## Ce₈Re₁₃B₁₂ (R3̄m, no. 166)
r2SCAN results
avg. Bader vol. (Ce): 17.7 Å³
avg. Bader vol. (Re): 17.5 Å³
avg. Bader vol. (B): 8.7 Å³

## ScTi₂Sb (Cmcm, no. 63)
r2SCAN results
avg. Bader vol. (Sc): 12.8 Å³
avg. Bader vol. (Ti): 16.3 Å³
avg. Bader vol. (Sb): 35.5 Å³

## KGaH3BP2O10 (C2/c)
r2SCAN results
avg. Bader vol. (K): 17.6 Å³
avg. Bader vol. (Ga): 6.8 Å³
avg. Bader vol. (H): 1.8 Å³
avg. Bader vol. (B): 1.1 Å³
avg. Bader vol. (P): 2.7 Å³
avg. Bader vol. (O): 14.8 Å³

## TaCuSi (Pnma, no. 62)
r2SCAN results
avg. Bader vol. (Ta): 14.4 Å³
avg. Bader vol. (Cu): 12.2 Å³
avg. Bader vol. (Si): 14.7 Å³

## Ca₂ZnSb₂ (Ibam, no. 72)
r2SCAN+rVV10 results
avg. Bader vol. (Ca): 15.3 Å³
avg. Bader vol. (Zn): 16.4 Å³
avg. Bader vol. (Sb): 46.3 Å³

## Ba₄SiBr₄ (C2/m, no. 12)
r2SCAN+rVV10 results
avg. Bader vol. (Ba): 30.5 Å³
avg. Bader vol. (Si): 52.4 Å³
avg. Bader vol. (Br): 40.5 Å³

## Cr₂P₃TeO₁₂ (Cc, no. 9)
r2SCAN+U results
avg. Bader vol. (Cr): 7.7 Å³
avg. Bader vol. (P): 2.8 Å³
avg. Bader vol. (Te): 22.0 Å³
avg. Bader vol. (O): 15.0 Å³

## TaRhS4 (Pmn21)
r2SCAN+rVV10 results
avg. Bader vol. (Rh): 13.5 Å³
avg. Bader vol. (Ta): 11.6 Å³
avg. Bader vol. (S): 22.7 Å³

## GdRu₂B₂ (Fddd, no. 70)
r2SCAN results
avg. Bader vol. (Gd): 17.0 Å³
avg. Bader vol. (Ru): 17.6 Å³
avg. Bader vol. (B): 9.9 Å³

## Ac3Al4Si6 (P-3m1)
r2SCAN results
avg. Bader vol. (Ac): 26.5 Å³
avg. Bader vol. (Al): 9.2 Å³
avg. Bader vol. (Si): 30.8 Å³

## Na2MnGe2S6 (Cc)
r2SCAN results
avg. Bader vol. (Na): 10.6 Å³
avg. Bader vol. (Mn): 13.9 Å³
avg. Bader vol. (Ge): 12.6 Å³
avg. Bader vol. (S): 33.4 Å³

## AgZrF₆ (P1̄, no. 2)
r2SCAN results
avg. Bader vol. (Ag): 15.3 Å³
avg. Bader vol. (Zr): 9.9 Å³
avg. Bader vol. (F): 16.2 Å³

## BaRu₂Si₂ (Fddd, no. 70)
r2SCAN results
avg. Bader vol. (Ba): 25.0 Å³
avg. Bader vol. (Ru): 22.4 Å³
avg. Bader vol. (Si): 15.9 Å³

## C₄H₈F₂O₆Pb₂S₂ (C2/c, no. 15)
r2SCAN+rVV10 results
avg. Bader vol. (Pb): 20.1 Å³
avg. Bader vol. (H): 7.0 Å³
avg. Bader vol. (C): 8.6 Å³
avg. Bader vol. (O): 15.4 Å³
avg. Bader vol. (S): 5.0 Å³
avg. Bader vol. (F): 13.6 Å³

## Ba₂PtAu₆Zn (C2/m, no. 12)
r2SCAN results
avg. Bader vol. (Ba): 26.9 Å³
avg. Bader vol. (Pt): 24.1 Å³
avg. Bader vol. (Au): 25.2 Å³
avg. Bader vol. (Zn): 14.2 Å³

## VRhPt₆ (P4/mmm, no. 123)
r2SCAN results
avg. Bader vol. (V): 8.9 Å³
avg. Bader vol. (Rh): 13.7 Å³
avg. Bader vol. (Pt): 16.0 Å³

## TbMo₂SbO₉ (C2/c, no. 15)
r2SCAN results
avg. Bader vol. (Tb): 13.5 Å³
avg. Bader vol. (Mo): 11.0 Å³
avg. Bader vol. (Sb): 22.5 Å³
avg. Bader vol. (O): 16.1 Å³

## RbLiPdF₆ (P312, no. 149)
r2SCAN results
avg. Bader vol. (Rb): 26.6 Å³
avg. Bader vol. (Li): 3.0 Å³
avg. Bader vol. (Pd): 10.4 Å³
avg. Bader vol. (F): 15.6 Å³

## Nb₃O₅ (Cc, no. 9)
r2SCAN results
avg. Bader vol. (Nb): 10.9 Å³
avg. Bader vol. (O): 12.4 Å³

## CaAu₄Sn₅ (Immm, no. 71)
r2SCAN results
avg. Bader vol. (Ca): 14.7 Å³
avg. Bader vol. (Au): 29.4 Å³
avg. Bader vol. (Sn): 25.3 Å³

## Zr₃Ir₂Au₃ (P6̄2m, no. 189)
r2SCAN results
avg. Bader vol. (Zr): 12.9 Å³
avg. Bader vol. (Ir): 21.7 Å³
avg. Bader vol. (Au): 22.4 Å³

## MnPt₁₅Zn₄ (P4/mmm, no. 123)
r2SCAN results
avg. Bader vol. (Mn): 9.5 Å³
avg. Bader vol. (Pt): 16.5 Å³
avg. Bader vol. (Zn): 9.7 Å³

## Sc4IrZn3 (P4/mmm)
r2SCAN results
avg. Bader vol. (Sc): 11.4 Å³
avg. Bader vol. (Ir): 30.1 Å³
avg. Bader vol. (Zn): 22.4 Å³

## Ti₄NbPd₃ (P4/mmm, no. 123)
r2SCAN results
avg. Bader vol. (Ti): 11.1 Å³
avg. Bader vol. (Nb): 21.0 Å³
avg. Bader vol. (Pd): 21.2 Å³

## Mn4ZnGa3 (Pmmm)
r2SCAN results
avg. Bader vol. (Mn): 12.8 Å³
avg. Bader vol. (Zn): 14.4 Å³
avg. Bader vol. (Ga): 15.9 Å³

## MoNi₈Ir₂ (P1̄, no. 2)
r2SCAN results
avg. Bader vol. (Mo): 12.4 Å³
avg. Bader vol. (Ni): 10.6 Å³
avg. Bader vol. (Ir): 15.9 Å³

## Tm₆Ni₂Ga (Immm, no. 71)
r2SCAN results
avg. Bader vol. (Tm): 20.9 Å³
avg. Bader vol. (Ni): 23.8 Å³
avg. Bader vol. (Ga): 34.3 Å³

## ZnGaAl₅ (P4/mmm, no. 123)
r2SCAN results
avg. Bader vol. (Zn): 22.8 Å³
avg. Bader vol. (Ga): 20.1 Å³
avg. Bader vol. (Al): 15.3 Å³

## Y4HfCo5 (P4/mmm)
r2SCAN results
avg. Bader vol. (Y): 15.6 Å³
avg. Bader vol. (Hf): 15.1 Å³
avg. Bader vol. (Co): 21.7 Å³

## Ca₂GeN (Cmcm, no. 63)
r2SCAN results
avg. Bader vol. (Ca): 13.7 Å³
avg. Bader vol. (Ge): 31.4 Å³
avg. Bader vol. (N): 19.6 Å³

## C5N2S3Cl3 (P21/c)
r2SCAN+rVV10 results
avg. Bader vol. (C): 8.3 Å³
avg. Bader vol. (N): 14.6 Å³
avg. Bader vol. (S): 21.4 Å³
avg. Bader vol. (Cl): 28.7 Å³

## Zn₂GaCr₃Te₈ (R3̄m, no. 166)
r2SCAN+rVV10 results
avg. Bader vol. (Zn): 17.3 Å³
avg. Bader vol. (Ga): 14.4 Å³
avg. Bader vol. (Cr): 12.2 Å³
avg. Bader vol. (Te): 35.5 Å³